{"formula": "hafnium(IV) oxide", "sg": "Pca2₁", "case": "C at the O position, 4-fold Hf-coordinated O site, mean distance 2.18 Å, total magnetic moment 0 μB for q = +4 and 1 μB for q = +3, metastable configuration for q = +4", "xc": "r²SCAN", "remark": "it has rearranged away from the named sites; such values missed their lab check", "relaxation energy in charge state +4, from the equilibrium geometry of charge state +3 [eV]": 1.37, "Huang–Rhys factor S for relaxation in charge state +4 from the geometry of charge state +3": 43, "energy of the effective phonon mode at charge +4, 1D configuration coordinate for the +4/+3 transition [meV]": 27, "relaxation energy in charge state +3, from the equilibrium geometry of charge state +4 [eV]": 1.43, "Huang–Rhys factor S for relaxation in charge state +3 from the geometry of charge state +4": 40, "energy of the effective phonon mode at charge +3, 1D configuration coordinate for the +4/+3 transition [meV]": 31}